We ran HSE12 on trigonal AlCuPt (space group P-3m1, trigonal) and found that its density of states N(E) averaged over approximately EF ± 0.2 eV is 0.243 states/eV per atom.

We ran hybrid DFT (HSE06) on orthorhombic Ga3AlPBi3 (space group Pmm2, orthorhombic) (using the Ga3AlPSb3 cell parameters) and found that its density of states N(E) averaged over approximately EF ± 0.2 eV is 0.012 states/eV per atom.

We ran DFT (r2SCAN) on LaCaCu2Ga2 (space group P-3m1) and found that its density of states N(E) averaged over approximately EF ± 0.2 eV is 0.789 states/eV per atom, its Drude plasma energy ħω_p averaged over directions is 4.699 eV, its intraband plasma energy for polarisation parallel to the basal plane is 5.172 eV, its free-carrier plasma energy in the c direction is 3.570 eV, its directionally averaged resistivity–mean free path product is 11.88 10⁻¹⁶ Ω m² and its in-plane ρ0 × λ (⊥ c) is 10.17 10⁻¹⁶ Ω m².

We ran LDA (VWN) on trigonal NbHfN2 (space group P-3m1, trigonal) and found that its density of states N(E) averaged over approximately EF ± 0.2 eV is 0.301 states/eV per atom.

When delafossite CoPtO2 (under 10 GPa pressure) is calculated with DFT (LDA), the density of states N(E) averaged over approximately EF ± 0.2 eV is 0.153 states/eV per atom and the ⟨vF⟩ is 6.718 10⁵ m/s.

We ran DFT-PBEsol on orthorhombic Ti2CN (space group Pnnm, orthorhombic) and found that its density of states N(E) averaged over approximately EF ± 0.2 eV is 0.449 states/eV per atom.

When hexagonal TaYB4 (space group P6/mmm, hexagonal) is calculated with optB88-vdW, the density of states N(E) averaged over approximately EF ± 0.2 eV is 0.150 states/eV per atom.

We ran DFT-PBEsol on cubic AuFe4Zr (space group F-43m, cubic) (-1.5% (001) biaxial strain) and found that its density of states N(E) averaged over approximately EF ± 0.2 eV is 1.028 states/eV per atom, its spin polarisation in the vicinity of the Fermi level is -45.77 %, its highest spin moment of any atom is 1.946 μ_B, its energy relative to the unstrained structure is 5.912 meV/atom and its avg. in-plane stress (+ = tension) is -4.720 GPa.

When tetragonal Ni2TaSi2 (space group I4/mmm, tetragonal) (under 10 GPa pressure) is calculated with DFT-PBEsol, the density of states N(E) averaged over approximately EF ± 0.2 eV is 0.493 states/eV per atom.

When orthorhombic PtPdEu2Ge6 (space group Amm2, orthorhombic) is calculated with optB86b-vdW+U+SOC, the density of states N(E) averaged over approximately EF ± 0.2 eV is 0.325 states/eV per atom, the highest spin moment of any atom is 6.689 μ_B and the magnitude of the largest atomic orbital magnetic moment is 0.035 μ_B.

We ran DFT (r2SCAN) on tetragonal AuNi2MgN (space group P4/mmm, tetragonal) and found that its density of states N(E) averaged over approximately EF ± 0.2 eV is 0.662 states/eV per atom, its Drude plasma energy ħω_p averaged over directions is 3.860 eV, its intraband plasma energy for polarisation parallel to the basal plane is 3.624 eV, its free-carrier plasma energy in the c direction is 4.293 eV, its directionally averaged resistivity–mean free path product is 11.47 10⁻¹⁶ Ω m² and its in-plane ρ0 × λ (⊥ c) is 12.07 10⁻¹⁶ Ω m².

When trigonal YCa2S3 (space group P-3m1, trigonal) (-3% uniaxial strain parallel to [0001]) is calculated with r²SCAN+D3(BJ), the density of states N(E) averaged over approximately EF ± 0.2 eV is 0.223 states/eV per atom, the energy relative to the unstrained structure is 6.205 meV/atom and the σ (uniaxial, tension positive) is -2.968 GPa.

When orthorhombic BiAuOTe (space group Cmme, orthorhombic) (under 4.5 GPa pressure) is calculated with vdW-DF3-opt1, the density of states N(E) averaged over approximately EF ± 0.2 eV is 0.019 states/eV per atom.

When VAu (space group P4/nmm) (on the lattice of TiAu) is calculated with v2-sregTM, the density of states N(E) averaged over approximately EF ± 0.2 eV is 0.766 states/eV per atom, the ⟨vF⟩ is 3.216 10⁵ m/s, the spin polarisation in the vicinity of the Fermi level is 17.63 % and the highest spin moment of any atom is 0.765 μ_B.

We ran rev-vdW-DF2 on 3R-tantalum diselenide (under 6 GPa pressure) and found that its density of states N(E) averaged over approximately EF ± 0.2 eV is 0.776 states/eV per atom and its ⟨vF⟩ is 2.925 10⁵ m/s.

When hexagonal HfWS4 (space group P-6m2, hexagonal) (using the WMoS4 cell parameters) is calculated with HSE06+D3(BJ), the density of states N(E) averaged over approximately EF ± 0.2 eV is 0.117 states/eV per atom.

We ran DFT (r2SCAN) on trigonal In3GaAs4 (space group P-3m1, trigonal) ([1-100], [0001] shear strain component = +3%) (remark: doubtful) and found that its density of states N(E) averaged over approximately EF ± 0.2 eV is 0.364 states/eV per atom.

We ran DFT (r2SCAN) on cubic MgNi2Sb (space group Fm-3m, cubic) and found that its density of states N(E) averaged over approximately EF ± 0.2 eV is 0.402 states/eV per atom, its ⟨vF⟩ is 6.520 10⁵ m/s, its Drude plasma energy ħω_p averaged over directions is 5.722 eV and its directionally averaged resistivity–mean free path product is 10.19 10⁻¹⁶ Ω m².

We ran WC on cubic PtPdTi6 (space group Pm-3, cubic) (+2.25% (110) biaxial strain) and found that its density of states N(E) averaged over approximately EF ± 0.2 eV is 1.315 states/eV per atom.

When tetragonal Pt2Mn3 (space group P4/mmm, tetragonal) (+1% uniaxial strain parallel to [100]) is calculated with AM05 (remark: not the ground state; doubtful), the density of states N(E) averaged over approximately EF ± 0.2 eV is 0.795 states/eV per atom, the spin polarisation in the vicinity of the Fermi level is 11.38 % and the highest spin moment of any atom is 3.649 μ_B.

When cubic InAgNi (space group F-43m, cubic) is calculated with DFT (r2SCAN), the density of states N(E) averaged over approximately EF ± 0.2 eV is 0.508 states/eV per atom, the ⟨vF⟩ is 7.627 10⁵ m/s, the Drude plasma energy ħω_p averaged over directions is 6.951 eV and the directionally averaged resistivity–mean free path product is 8.533 10⁻¹⁶ Ω m².

When rhombohedral SnPt3Ca2 (space group R-3m, rhombohedral) is calculated with DFT-PBEsol, the density of states N(E) averaged over approximately EF ± 0.2 eV is 0.472 states/eV per atom, the Voigt–Reuss–Hill shear modulus is 52.35 GPa, the E_Hill is 137.7 GPa, the elastic stiffness c11 is 208.1 GPa, the elastic stiffness c12 is 69.62 GPa and the elastic stiffness c13 is 84.85 GPa.

We ran vdW-DF3-opt2 on SrPdCuZn (space group R3m) and found that its density of states N(E) averaged over approximately EF ± 0.2 eV is 0.421 states/eV per atom and its ⟨vF⟩ is 6.717 10⁵ m/s.

When vanadium dioxide(R) is calculated with DFT-PBEsol, the density of states N(E) averaged over approximately EF ± 0.2 eV is 0.507 states/eV per atom, the spin polarisation in the vicinity of the Fermi level is 82.70 % and the highest spin moment of any atom is 0.801 μ_B.